Computed values

cubic MgAg6Cl8 (magnesium silver chloride) (Fm-3m), neutral Cl vacancy defect (6-fold site), 30-atom supercell, referenced to the pure elements by GGA-PBEsol -> defect formation energy 1.43 eV
YSc5N6 (P-3m1), neutral N vacancy (site 2 of 3), 36-atom cell, from the pure elements by r²SCAN -> defect formation energy 3.76 eV
trigonal Hf2ZrC2N (P3m1), neutral Zr-on-Hf antisite (next to 3 C and 3 N), referenced to the elemental phases, 24 atoms per supercell, biaxial ε∥ = +2.4% in (0001) by GGA-PBEsol (remark: doubtful: it includes the strain energy of another functional's geometry) -> defect formation energy 0.04 eV
inverse spinel MgGa2O4 (Imma), neutral Ga vacancy (4-fold site), 28-atom cell, from the pure elements by r²SCAN -> defect formation energy 10.31 eV
tetragonal ordered ZnSe0.5Te0.5 (P-4m2), neutral Se-on-Te antisite, 32-atom supercell, referenced to the pure elements by RPBE (remark: doubtful: it includes the strain energy of another functional's geometry) -> defect formation energy -0.74 eV
trigonal ordered Sn0.125Ge0.75Si0.125 (P3m1), neutral Ge self-interstitial, 32-atom supercell, referenced to the pure elements by r²SCAN -> defect formation energy 3.21 eV
trigonal K2NaCl3 (potassium sodium chloride) (P-3m1), neutral Na vacancy defect, biaxially strained by -1.2% in the (0001) plane ({111} in cubic notation), cell of 24 atoms, elemental reference states by PBE+D3(BJ) (remark: doubtful: it includes the strain energy of another functional's geometry) -> defect formation energy 5.14 eV
trigonal Ga5BP6 (P3m1), neutral B-on-Ga antisite (site 2 of 5), 36-atom supercell, referenced to the pure elements by GGA-PBEsol -> defect formation energy 0.63 eV
monoclinic CdSnO3 (cadmium tin oxide) (C2/m), neutral O vacancy defect (next to 1 Cd and 2 Sn), 30-atom supercell, referenced to the pure elements by MACE-MPA-0 (machine-learned potential) -> defect formation energy 3.79 eV
trigonal ordered Sn0.125Si0.875 (P3m1), neutral Si vacancy defect (site 6 of 7), Sn-rich case, periodic cell with 32 atoms by SevenNet-0 (machine-learned potential) -> defect formation energy 0.35 eV
trigonal InGaAlSb3 (indium gallium aluminum antimonide) (P3m1), neutral Sb self-interstitial, 24-atom supercell, referenced to the pure elements by r²SCAN (remark: doubtful) -> defect formation energy 3.25 eV
trigonal Sn2S2SeTe (P3m1), neutral Sn vacancy defect (next to 3 S and 3 Se), 24-atom supercell, referenced to the pure elements by r2SCAN+D3(BJ) -> defect formation energy 3.17 eV
trigonal SnSi2CGe2 (P3m1), neutral H in an interstitial position, -2% biaxial strain in the (0001) plane of the ordered structure, 54-atom supercell, referenced to the pure elements by r2SCAN+D3(BJ)-ATM (remark: doubtful) -> defect formation energy 1.00 eV
monoclinic TaNb3PN3 (Pm), neutral P-on-N antisite (site 1 of 3), 32-atom supercell, referenced to the pure elements by r²SCAN -> defect formation energy 1.20 eV
orthorhombic SiO2 (Pna21), neutral Cu in an interstitial position, Si-rich case, periodic cell with 24 atoms by r²SCAN (remark: doubtful: it includes the strain energy of another functional's geometry) -> defect formation energy 3.94 eV
tetragonal HfN (hafnium nitride) (I4/mmm), neutral N vacancy defect, biaxially strained by -1% in the (001) plane, supercell of 32 atoms, hafnium-rich by GGA-PBEsol -> defect formation energy -0.34 eV
trigonal WMo3Se2Te6 (P3m1), neutral Mo vacancy defect (site 1 of 3), 36-atom supercell, referenced to the pure elements by rVV10 -> defect formation energy 3.14 eV
tetragonal ordered InP0.5As0.5 (P-4m2), neutral In-on-P antisite, 32-atom supercell, referenced to the pure elements by GGA-PBEsol -> defect formation energy 2.20 eV
trigonal Zn6SSe3Te2 (P3m1), neutral Te vacancy defect (site 2 of 2), 36-atom supercell, referenced to the pure elements by MACE-MPA-0+D3(BJ) (machine-learned potential) -> defect formation energy 2.90 eV
Nb8CN7 (P-3m1), neutral N vacancy (site 2 of 3), 32-atom cell, from the pure elements by GGA-PBE -> defect formation energy 2.65 eV
trigonal MgCaZnO3 (magnesium calcium zinc oxide) (P3m1), neutral O vacancy defect (next to 3 Mg and 1 Zn), 24-atom supercell, referenced to the pure elements by MACE-MPA-0 (machine-learned potential) -> defect formation energy 5.54 eV
orthorhombic CsBC7 (Amm2), neutral Cs vacancy defect, 36-atom supercell, referenced to the pure elements by GGA-PBEsol -> defect formation energy 1.94 eV
Cd2Sb2O7 (Fd-3m), neutral O vacancy (4-fold site), 44-atom cell, from the pure elements by MACE-MPA-0+D3(BJ) (machine-learned potential) -> defect formation energy 3.43 eV
orthorhombic SrSc2ZrO6 (strontium scandium zirconium oxide) (Pmc21), neutral O vacancy defect (site 4 of 4), 40-atom supercell, referenced to the pure elements by MACE-MPA-0 (machine-learned potential) -> defect formation energy 5.51 eV